Simulation summary

hydroxylated α-cristobalite SiO2(101) (single silanols, 4.9 OH/nm²), band of the O-H stretch of hydrogen-bonded OH bonded to Si (one mode per cell) at the reacting site after the step O-Hf(OMe)3* → O-HfH(OMe)2* + H2C=O (earlier: Hf(OMe)4 monomer binds at O-H and loses OMe as MeOH), 1.6 nm² supercell by r2SCAN+rVV10 (remark: the product may have lower forms) → mean bond length ⟨r⟩ of the stretching bonds 0.986 Å, Cartesian spring constant between the bonded atoms along the internuclear axis 37.9 eV/Å², H-bond length d(H···O) 1.73 Å
a-InGaZnO4 surface at a coverage of 6.9 OH/nm², band of the antisymmetric C-H stretch of CH3 bonded to Al (4 modes per cell) at the reacting site after the step O-H* + AlMe3 → O-AlMe2* + CH4, 1.2 nm² supercell by rev-vdW-DF2 (remark: one small patch, and a learned potential made the glass; the product may have lower forms) → mean bond length ⟨r⟩ of the stretching bonds 1.105 Å
H/Si(100)-(2×1) at 1 ML coverage (one H on each dimerized Si), band of the Si-B stretch of BH bonded to B and Si (mixed with the motion of the slab's own bonds; one mode per cell) at the reacting site after the step Si-H* + B2H6 → Si-B2H5* + H2, 1.2 nm² supercell by DFT (PBEsol) (remark: the product may have lower forms) → mean bond length ⟨r⟩ of the stretching bonds 2.015 Å
AlN(10-10), with one NH2 on each top Al and one H on each top N, band of the Al-N stretch of NH2 bonded to Al (mixed with the motion of the slab's own bonds; the lower in wavenumber of 2 such; 5 modes per cell) at the reacting site before the step N-H* + HfCl4 → N-HfCl3* + HCl, 0.9 nm² cell by HSE06-D3(BJ) → mean bond length ⟨r⟩ of the stretching bonds 1.828 Å